Simulation summary

1. orthorhombic MnFe2Co3(010) surface [Cmmm, #65], 6.0 Å thin film: PBEsol surface energy σ 2.64 J/m²
2. orthorhombic SrY3In2(110) surface [Pmc2_1, #26], 4.7 Å thin film: HSE06 (remark: doubtful: it includes the strain energy of another functional's geometry) surface energy σ 1.08 J/m²
3. tetragonal NiAgAl2(110) surface [P4/mmm, #123], 8.2 Å thin film: r2SCAN surface energy σ 1.34 J/m²
4. Zr3C [R-3m], (11-20) surface, 6.5 Å film: r2SCAN surface energy σ 2.09 J/m²